1. orthorhombic Sr2Ba2Se3Te [Pmmm]: SevenNet-0 (machine-learned potential) volume 36.0 Å³/atom
2. orthorhombic Al2B3As3Sb2 [Imm2], +3% strain applied along the [010] axis: PET-OMat-S (machine-learned potential) energy relative to the unstrained cell 6.536 meV/atom, uniaxial stress, positive in tension 3.526 GPa